Calculated properties

Crystal  Case  Functional  ΔHf of the defect at EF = E_VBM + Eg/2 in its most favorable growth limit [eV]  ΔEf of the interstitial (EF at mid-gap, μ of the pure element) [eV]
CO2-I  interstitial chlorine (Cl_{i})  the study of a defect (r²SCAN+rVV10, against HSE06's band edges)  3.22  2.02